Crystal, Space group, Case, Method, Remark, Specific surface energy [J m⁻²]
MnCs₂Cl₆, Fm3̄m, "(110) face, thickness t = 14.3 Å", SevenNet-0 (machine-learned potential), -, 0.10
Ga₅Ge, Cmmm, "(010) face, thickness t = 11.9 Å", r2SCAN, -, 0.57
Mo₆W₃Nb, P2₁/m, "(100) face, thickness t = 14.9 Å", PET-OMAD-S (machine-learned potential), -, 3.28
CsPbBr3, Cmcm, "(100) surface, 4.5 Å film", HSE06, -, 0.09
Al₂Ag₄La, I4/mmm, "(100) face, thickness t = 10.4 Å", HSE06, doubtful: it includes the strain energy of another functional's geometry, 1.04
La3PAs2, Immm, "(001) surface, 19.3 Å film", PBEsol, -, 1.19
Pt₃Mo, Pmmm, "(110) face, thickness t = 6.8 Å", MACE-MPA-0 (machine-learned potential), -, 1.78
NiCoFeMn, I4̄m2, "(100) face, thickness t = 6.9 Å", HSE06, doubtful: it includes the strain energy of another functional's geometry, 1.06
NiCo₄, Immm, "(010) face, thickness t = 7.0 Å", PET-OMat-S (machine-learned potential), -, 2.57
TiAl2, Pmmn, "(010) surface, 9.4 Å film", WC, doubtful: it includes the strain energy of another functional's geometry, 1.63
CoScBN, P4/nmm, "(100) face, thickness t = 4.9 Å", PBEsol, -, 2.70
Au₄Pd₃Y, I4/mmm, "(100) face, thickness t = 4.1 Å", PBEsol, -, 1.41
CaLiAs, Pnma, "(001) face, thickness t = 7.8 Å", MS0, doubtful: it includes the strain energy of another functional's geometry, 0.84
LiRbGeF₆, P312, "(112̄0) face, thickness t = 10.4 Å", HSE06, -, 0.57
TaTi₃, Imm2, "(100) face, thickness t = 7.0 Å", EAM (force field), -, 1.68
ReLiO₃, R3c, "(112̄0) face, thickness t = 7.6 Å", AM05, doubtful: it includes the strain energy of another functional's geometry, 1.32
Zn₄MgS₄Te, R3m, "(112̄0) face, thickness t = 3.9 Å", HSE06, -, 0.28
SnNiNb, F4̄3m, "(110) face, thickness t = 8.4 Å", r2SCAN, -, 1.47
Ir₂TiScLa, I4̄m2, "(100) face, thickness t = 8.5 Å", TM, doubtful: it includes the strain energy of another functional's geometry, 1.62
AgCeSi₂, Cmcm, "(001) face, thickness t = 8.3 Å", PBEsol, -, 1.42
LaSc2Ga4, Immm, "(100) surface, 4.1 Å film", HSE06, doubtful: it includes the strain energy of another functional's geometry, 1.33
RhLaBa₂, P4/nmm, "(101) face, thickness t = 8.0 Å", PBEsol, -, 0.62
Al₃Zn₄, P6₃/m, "(0001) face, thickness t = 11.5 Å", LDA, doubtful: it includes the strain energy of another functional's geometry, 0.74
Sr₂SiO₄, Fddd, "(010) face, thickness t = 7.6 Å", MACE-MPA-0 (machine-learned potential), -, 1.19